DFT results

CdSn5Se6 (C2/m, no. 12), neutral selenium vacancy defect (Vac_{Se}) (site 1 of 2), 36-site supercell / r2SCANh / theoretical largest spacing between adjacent energy levels near the Fermi level 0.575 eV / theoretical electronic gap between occupied and empty levels 0.575 eV
Nb9Bi2S16 (C2/m), far pair / DFT (LDA) / average DOS within approximately ±0.4 eV of the Fermi level 0.515 states/eV per atom
Nb2CSe2 (P-3m1, no. 164), nitrogen atom occupying a carbon lattice site (N_{C}), doped with 11.1% nitrogen / DFT (LDA) (remark: doubtful: the cells may differ in a second way, such as a distortion that only some of them made, so their differences needn't come from the stated change) / average DOS within approximately ±0.4 eV of the Fermi level 0.251 states/eV per atom
MnAuAg (I4mm), (100) surface, 8.3 Å film / WC / average DOS within approximately ±0.2 eV of the Fermi level 0.455 states/eV per atom / spin polarisation of the electronic states near the Fermi level -35.26 % / largest atomic spin magnetic moment 4.023 μ_B
Mg5Cu4Zn (P4/mmm), (110) surface, 8.8 Å film / optPBE-vdW / average DOS within approximately ±0.2 eV of the Fermi level 0.330 states/eV per atom
Ni5Ge (C2/m, no. 12) / DFT (r2SCAN) / minimum distance between any two atoms 2.446 Å
TiV2Si6 (001) (C222, no. 21), slab thickness = 12.8 Å / r2SCAN+D3(BJ)-ATM / surface formation energy 2.61 J/m²
Ru2B3 (P6_3/mmc, no. 194), osmium atom occupying a ruthenium lattice site (Os_{Ru}), site fraction 1/16 / DFT (r2SCAN) / average DOS within approximately ±0.4 eV of the Fermi level 0.192 states/eV per atom
Ti3TaNb (110) (C2/m, no. 12), slab thickness = 6.4 Å / HISS / vacuum work function 3.53 eV
NaAcTe2, film with its surfaces parallel to the (11-20) planes, ≈9-Å-thick layer, film plane {110} in the underlying cubic frame, outermost Ac exchanged for Bi / DFT (r2SCAN) / electron affinity (EA) 3.84 eV
V2AlN (P63/mmc), (11-20) surface, 5.7 Å film / PET-OMat-S (machine-learned potential) / surface formation energy 2.30 J/m²
PdRhSe3 (R-3) / PBEsol+DMFT / maximum long-time d-shell magnetic moment in the paramagnetic phase 0.088 μ_B / highest instantaneous on-site magnetic moment of the d electrons 1.226 μ_B